## bare m-HfO<sub>2</sub>(-111) surface, F atom (in F3S; bonded to S, and to Hf of the surface; F-S 1.82 Å, F-surface Hf 2.25 Å) of reacted SF4 (split into F3S (on Hf and O) and F (on Hf)), coverage 0.76 per nm²
r²SCAN ΔSCF on r²SCAN+rVV10 geometries results
remark: not checked against measurements; other products may be lower
F 1s core-level shift vs. the mean of the 4 F atoms bonded to S in gas-phase SF<sub>4</sub>: -2.80 eV
initial-state term of the F 1s core-level binding-energy shift relative to F with an S neighbour in gaseous SF<sub>4</sub>, averaged over 4 such atoms: -0.61 eV
final-state (screening) contribution to the F 1s binding-energy shift relative to F bonded to S in gaseous SF<sub>4</sub>, averaged over 4 such atoms: -2.19 eV